GaScYN3 (Imm2, no. 44) was studied in DFT (PBEsol), where its first-shell Sc bond distance (max.) equals 2.336 angstrom.

ordered YSc0.5In0.5N2 (Cm, no. 8) (-2.25% [100] uniaxial strain) was studied in DFT (PBE), where its first-shell Sc bond distance (max.) equals 2.379 angstrom and its average Poisson strain equals 0.516 %.

Within DFT (LDA), InSc2N3 (C2/m, no. 12) (+1.6% (001) biaxial strain) is found to have a first-shell Sc bond distance (max.) of 2.276 angstrom and a (001) out-of-plane strain of -1.074 %.

ordered Sc0.75Al0.25N (Cmmm, no. 65) (-1.6% (001) biaxial strain) was studied in DFT (PBEsol), where its first-shell Sc bond distance (max.) equals 2.230 angstrom and its (001) out-of-plane strain equals 0.822 %.

Within DFT (PBEsol), ordered Sc0.25In0.5Ga0.25N (Cm, no. 8) (-1.5% (001) biaxial strain) is found to have a first-shell Sc bond distance (max.) of 2.123 angstrom and a (001) out-of-plane strain of 1.452 %.

Within DFT (PBEsol), Ti3ScC4 (Cmmm, no. 65) (+3% (010) biaxial strain) is found to have a first-shell Sc bond distance (max.) of 2.304 angstrom and a (010) out-of-plane strain of -1.309 %.

Within DFT (PBEsol), TiSc4N4P (Cm, no. 8) (-4.5% (100) biaxial strain) is found to have a first-shell Sc bond distance (max.) of 2.440 angstrom and a (100) out-of-plane strain of 2.314 %.

Within DFT (PBE), thortveitite (Sc2Si2O7) (-1% (001) biaxial strain) is found to have a first-shell Sc bond distance (max.) of 2.193 angstrom and a (001) out-of-plane strain of 0.990 %.

Within DFT (PBE), AlInScN3 (Imm2, no. 44) (-1% [100] uniaxial strain) is found to have a first-shell Sc bond distance (max.) of 2.315 angstrom and an average Poisson strain of 0.226 %.

Within DFT (r2SCAN), Ti2Sc2O7 (C2/m, no. 12) (+1.5% (010) biaxial strain) is found to have a first-shell Sc bond distance (max.) of 2.199 angstrom and a (010) out-of-plane strain of -1.828 %.

Within DFT (PBE), ScBAs2 (Cm, no. 8) (+1.5% (001) biaxial strain) is found to have a first-shell Sc bond distance (max.) of 3.498 angstrom.

MgScGe2 (Amm2) (+0.8% biaxial strain in the (001) plane) was studied in DFT (PBEsol), where its first-shell Sc bond distance (max.) equals 3.000 angstrom and its (001) out-of-plane strain equals -0.360 %.